Crystal	Space group	Case	Theory	Quadrupole coupling eQVzz/h of ²⁷Al [MHz]	Net spin on the atom (in its Voronoi cell) [electrons]
α-Al2O3	R-3c	Ca on Al's site next to a vacancy of Al, charge -3, spin 1/2, about C1 symmetry, nucleus: Al with 6 O at 1.83 to 1.97 Å, part of the defect, 3.7 Å from the atom with the most spin	r2SCAN on HSE06 geometries	-6.58	0.000
wurtzite aluminum nitride	P6_3mc	sodium incorporated on the aluminum sublattice (Na_Al), charge 0, spin 1, about Cs symmetry, nucleus: Al with 4 N at 1.87 to 1.88 Å, 1.88 Å from the atom with the most spin, mean of 2 alike	DD-PBE0 on HSE06 geometries	3.89	-0.003